{"formula": "Al3B2N3P2", "sg": "R3m, rhombohedral", "xc": "BLYP", "remark": "doubtful: it includes the strain energy of another functional's geometry", "formation energy per atom [eV/atom]": -0.6}
{"formula": "Al2As5Ga3", "sg": "I-4m2, tetragonal", "xc": "DFT-LDA", "average volume per atom [Å³ per atom]": 22}
{"formula": "KLiMgSe2", "sg": "I-4m2, tetragonal", "xc": "HSE", "average volume per atom [Å³ per atom]": 25}
{"formula": "CaGeRu2SiSr", "sg": "P4mm, tetragonal", "xc": "rev-vdW-DF2", "DOS near EF (about ±0.4 eV) [states/eV per atom]": 0.460, "ΔH_mix relative to SrCaRu2Ge2 (P4mm) and SrCaRu2Si2 (P4mm) [meV per atom]": -4.742}
{"formula": "B2BaSiTe6", "sg": "P1, triclinic", "xc": "HSE", "mass density [g/cm3]": 5.409, "mean nearest-neighbour (NN) spacing [Å]": 2.432, "cell parameter a [Å]": 6.676, "b lattice parameter [Å]": 6.768, "unit cell dimension c [Å]": 6.876, "average Te-site bond length (2 nearest neighbors) [Å]": 2.358}
{"formula": "NbNi4V3", "sg": "I4/mmm, tetragonal", "xc": "optPBE-vdW", "formation energy per atom [eV/atom]": -0.2}
{"formula": "Al2Y", "sg": "P6/mmm, hexagonal", "xc": "GGA-PBEsol", "wavenumber of the lowest-lying optical phonon at the Brillouin zone centre (negative if imaginary) [cm-1]": 153.1}
{"formula": "As2Co2HfZr", "sg": "P-4m2, tetragonal", "xc": "r²SCAN", "hole eff. mass (directional harmonic avg.) [m0]": 1.196}
{"formula": "LaMo2NSi2", "sg": "I4/mmm, tetragonal", "xc": "r²SCAN", "DOS near EF (about ±0.2 eV) [states/eV per atom]": 0.319, "intraband plasma frequency ωp (isotropic average) [eV]": 2.649, "free-carrier plasma energy in the ab plane [eV]": 3.067, "Drude plasma frequency for light polarized along c [eV]": 1.496, "ρ × λ (directional average) [10⁻¹⁶ Ω m²]": 29.27, "ρλ figure of merit for basal-plane transport [10⁻¹⁶ Ω m²]": 21.56}
{"formula": "In3Al2AsSb4", "sg": "R3m", "case": "at 1.5 GPa", "xc": "M08-HX", "calculated VBM–CBM gap [eV]": 2.8}
{"formula": "Si2VW", "sg": "P-6m2, hexagonal", "xc": "r²SCAN", "mass density [g/cm3]": 8.617, "mean nearest-neighbour (NN) spacing [Å]": 2.496, "cell parameter a [Å]": 2.968, "unit cell dimension c [Å]": 7.350, "average V-site bond length (6 nearest neighbors) [Å]": 2.480}
{"formula": "chalcopyrite CdSb2Sn", "case": "(100) biaxial strain, ε∥ = +2.4%, ε⊥ = 0", "xc": "GGA-PBEsol", "wavenumber of the lowest-lying optical phonon at the Brillouin zone centre (negative if imaginary) [cm-1]": 36.29}
{"formula": "Ga2O4Sr", "sg": "P21, monoclinic", "xc": "r2SCAN+D3(BJ)", "formation energy per atom [eV/atom]": -2.5}
{"formula": "AuPdZr2", "sg": "P4/mmm, tetragonal", "xc": "EAM (force field)", "average volume per atom [Å³ per atom]": 20}
{"formula": "AsF4", "sg": "P1", "case": "at 3 GPa", "xc": "evGW0@r2SCAN", "calculated VBM–CBM gap [eV]": 8.5}
{"formula": "F6IrPb", "sg": "R-3, rhombohedral", "xc": "HISS", "remark": "doubtful: it relaxed to a cell whose proportions differ from the given one's by over 8%", "average volume per atom [Å³ per atom]": 19}